Calculated properties

PBEsol predicts that O at the N position (ON) (site 2 of 3) in trigonal CMo3N3Nb (space group P3m1, trigonal) (1 in 12) has a density of states within about 0.4 eV of the Fermi level of 0.383 states/eV per atom.
PBEsol predicts that a (1 0 0) slab of orthorhombic Pt2InAs (platinum indium arsenide) (space group Pmn2_1, orthorhombic) (7.4 Å film) has a mean distance to the nearest neighbour of 2.514 Å, a distance between the film's outermost nuclei of 6.004 Å and a shortest distance between two atoms of 2.438 Å.